Crystal	Space group	Method	Remark	Result
R-3c GaF3(10-14) on Fm-3m CaO(100)	-	r²SCAN+rVV10	-	ideal work of separation 0.760 J/m²; minimum atom–atom distance between film and substrate 1.84 angstrom; interface dipole potential 2.86 eV
Pm-3m BaZrO3(100) on P63mc CuI(10-10)	-	r²SCAN+rVV10	-	ideal work of separation 0.734 J/m²; minimum atom–atom distance between film and substrate 1.84 angstrom; interface dipole potential -2.46 eV
Ti(0001) on ZrRu(111), fit 4	-	r²SCAN+rVV10	-	ideal work of separation 4.86 J/m²; minimum atom–atom distance between film and substrate 2.29 angstrom; contact potential difference 0.338 eV
InSe(0001) (P63/mmc)/K2O(111) stack	-	r²SCAN+rVV10 with HSE06 band edges	-	valence band lineup (InSe measured from K2O) -0.848 eV; conduction band lineup (InSe measured from K2O) -2.94 eV
Cs2GeO2Se	P-1	HSE06	-	calculated Eg (direct) 3.84 eV; calculated band gap with SOC 3.79 eV
GaN/a-AlNdO3 interface	-	r²SCAN with hybrid band edges	a learned potential made the glass; 4f levels left out	valence band offset (barrier for holes) 0.850 eV
InP/In0.625Al0.375As0.4375P0.5625 on In0.625Al0.375As0.4375P0.5625(001)	-	HSE06 + spin-orbit coupling	-	conduction band lineup (In0.625Al0.375As0.4375P0.5625 measured from InP) 0.299 eV; calculated bandgap of InP 1.40 eV; calculated bandgap of In0.625Al0.375As0.4375P0.5625 1.66 eV
CaTiO3(010)/NaCl(100) stack	-	r²SCAN+rVV10 with HSE06 band edges	-	valence band lineup (CaTiO3 measured from NaCl) 0.248 eV; conduction band lineup (CaTiO3 measured from NaCl) -2.51 eV
CrB(010) on V3Ge(100)	-	r²SCAN+rVV10	-	ideal work of separation 4.83 J/m²; minimum atom–atom distance between film and substrate 2.15 angstrom; contact potential difference 0.757 eV
Au(111) on SrPd2(111)	-	r²SCAN+rVV10	-	ideal work of separation 2.34 J/m²; minimum atom–atom distance between film and substrate 2.73 angstrom; contact potential difference 2.55 eV
K(110) deposited on rhombohedral MoS2(0001)	-	r²SCAN+rVV10 with HSE06 band edges	this method failed a lab check: a barrier's change between two metals on one substrate	barrier height ΦBn 0.366 eV; barrier height ΦBp 1.04 eV
Ti2O(0001) on TaN(10-11) (P-62m), fit 3	-	r²SCAN+rVV10	-	ideal work of separation 4.50 J/m²; minimum atom–atom distance between film and substrate 2.04 angstrom; contact potential difference 0.615 eV
YB6(111) on Pd4S(100)	-	r²SCAN+rVV10	-	ideal work of separation 3.45 J/m²; minimum atom–atom distance between film and substrate 2.16 angstrom; contact potential difference -0.751 eV
BeCu2GeSe4	I-42m	r²SCAN+rVV10	-	crystal density 5.43 g/cm3; energy relative to competing phases 35 meV/atom; cohesion energy 3.79 eV per atom; total density of states (TDOS) at EF 0.02 per eV per atom
hexagonal dinickel phosphide	-	r2SCAN	-	net magnetic moment μ 0.00 μB per atom
Pb3Ti/a-ZrO2	-	r²SCAN with HSE06 band edges	a learned potential made the glass; doubtful	barrier height ΦBp 4.07 eV